According to GGA-PBEsol, a (101)-oriented Sc₃Ir₂Ni surface in P4/mmm, #123 (9.0 Å thin film) has an E_surf of 2.22 J m-2.